Simulation summary

crystal & space group & case & method & remark & result \\
\hline
amorphous Ga-Zn oxide (Ga:Zn = 1:5) & - & Zn atom (bonded to 4 O at 1.89 to 2.08 Å), defect-free, quenched sample 1 & r2SCAN with semicore states & such values missed their lab check; a learned potential made the glass & zinc-67 quadrupolar coupling C_Q -33.5 MHz \\
FeB-type TiSi & - & r2SCAN structure, axes b < c < a & DFT-r2SCAN & - & areal ballistic conductance for transport normal to the (111) plane 0.243 ×10¹⁵ S/m² \\
aqueous cleavage of the Si-Si bond of Si(SiH3)(PH2)(OH)-SiH3 (a cluster model of silicon with phosphorus) by HF2⁻ & - & 3 further explicit waters, etchant at 1 mol/L, an alternative to the lowest path found, associative path & r2SCAN-D4/SMD//B3LYP-D4 & this method missed its lab check & maximum Gibbs energy rise from the reactants or any minimum to a later transition state at 25 °C 73.4 kJ mol⁻¹ \\
cubic Y2O3 & Ia-3 & Ge on Y's site next to N on O's site, charge +4, C1 symmetry, local vibrational mode: the 3rd highest of 4 found about its light atoms & HSE06 at r2SCAN's lattice & its lab check passed, but had no case like this & wave number within the harmonic approximation 693 cm-1 \\